alpha-AgAlO₂, v_Ag⁰, 28-atom cell, chemical potentials of the pure elements by DFT (r2SCAN) => energy of formation 1.5 eV
Nb₂AsP (Imm2), (010) facet, 6.8 Å slab by DFT (PBE) => mean density of states in a window of roughly ±0.2 eV centred on EF 0.571 states/eV per atom
SnSi₃Ge₄ (R3m), Al_Si (site 1 of 3), substitution level 1/12 by DFT (PBE) => lattice parameter a 4.059 angstrom, lattice parameter c 40.34 angstrom, ⟨dNN⟩ (dopant site, 4-fold coordination) 2.472 angstrom, per-atom volume change ΔV/V0 0.343 %
W₆Mo (C2/m), (110) facet, 8.7 Å slab by PET-MAD-S 1.6 (machine-learned potential) => specific surface energy 3.8 J m⁻²
Cd₂PI (P3m1), (112̄0) facet, 8.7 Å slab by DFT (PBE) => E_vac − E_CBM 3.8 eV
ZrTiSe₄, atomically thin sheet by DFT (PBE) => lattice parameter a 3.663 angstrom, lattice constant b 6.356 angstrom, average nearest-neighbor distance 2.607 angstrom, geometric thickness (center to center of the outermost atoms) 3.202 angstrom, avg. distance from Se to its 3 NNs 2.638 angstrom
PtPdSi2 (P21/m), (010) surface, 5.3 Å film by DFT-LDA => mean density of states in a window of roughly ±0.2 eV centred on EF 0.383 states/eV per atom
In₂PAs (I4̄2d), (110) facet, 6.4 Å slab by DFT (PBE) => specific surface energy 0.5 J m⁻²
AlBN2 (Cm), Zn substituting for B (site 3 of 3), 11.1% Zn by DFT-LDA => maximum local spin moment 0.216 μB
Al2NP (R3m), Si substituting for P, 1 in 7 by DFT (r2SCAN) (remark: doubtful: it includes the strain energy of another functional's geometry) => substitution energy E_sub 2.9 eV
CoIr (P4/mmm) by DFT-LDA => calculated electronic band gap 0.0 eV
TaWMo (I4mm), (110) facet, 11.2 Å slab by PET-OMAD-S (machine-learned potential) => specific surface energy 3.1 J m⁻²
BAlP₂ (R3m), (112̄0) facet, 7.0 Å slab by DFT (PBE) (remark: doubtful: it includes the strain energy of another functional's geometry) => specific surface energy 0.7 J m⁻²
Al₃Ga₃Sb₂As₄ (P3m1) by DFT (PBEsol) => V/N 25 Å3/atom
rock-salt LiCl, (110) facet, 7.2 Å slab by DFT (r2SCAN) => slab thickness between the outermost nuclei 5.517 angstrom
InGa₂As₃ (R3), Si_In (site 2 of 2), substitution level 1/4 by DFT-LDA => calculated energy gap between occupied and unoccupied states 0.000 eV
Cd3ZnSe4 (Pmm2) by DFT-LDA => ΔHf -0.6 eV per atom
BiSbTe₃ (R3m) by PBE+D3(BJ) => lattice parameter a 4.330 angstrom, lattice parameter c 30.04 angstrom
Sr₂HfZrO₆ (Pmna), Hf_Zr⁰, 40-atom host supercell by DFT (PBEsol) => average displacement of first-nearest-neighbor atoms away from the defect site -0.010 angstrom, max. displacement of host atoms 0.016 angstrom
wurtzite CdS by DFT-LDA (remark: doubtful: it includes the strain energy of another functional's geometry) => ΔHf -0.7 eV per atom; vs lab value: formation enthalpy = -162 kJ/mol (α (hexagonal), 298 K)
ZrTi₂N₃ (Immm), (001) facet, 9.3 Å slab by DFT (r2SCAN) => specific surface energy 3.0 J m⁻²
ZrTiS₃Se (P3m1) by vdW-DF-cx => calculated energy gap between occupied and unoccupied states 0.000 eV
GeP, Si_P (site 1 of 3) in a sheet, substitution level 1/18 by DFT-LDA => total spin moment per cell 1 μB, maximum local spin moment 0.177 μB
GeBi₂Te₄ (R3̄m) by DFT-LDA (remark: doubtful: it includes the strain energy of another functional's geometry) => ΔHf -0.1 eV per atom; vs lab value: formation enthalpy = -114 kJ/mol